Calculated properties

At the DFT (LDA) level, a single layer of NbOI$_2$-type NbOI$_2$ (relaxed from a polar start) (remark: the same calculation in r2SCAN+rVV10 missed its lab check; it has no polar well) shows a polar displacement of the metals along the metal-oxygen chain axis of 0.000 Å.

At the DFT (r2SCAN) level, a two-dimensional NbOCl$_2$ monolayer with the NbOI$_2$-type lattice (at -4% biaxial strain, relaxed from a polar start) (remark: the same calculation in r2SCAN+rVV10 missed its lab check; it has no polar well) shows a polar displacement of the metals along the metal-oxygen chain axis of 0.000 Å.

According to DFT (r2SCAN), a two-dimensional NbOBr$_2$ monolayer with the NbOI$_2$-type lattice (at +4% biaxial strain, relaxed from a polar start) (remark: the same calculation in r2SCAN+rVV10 missed its lab check) has a polar displacement of the metals along the metal-oxygen chain axis of 0.248 Å.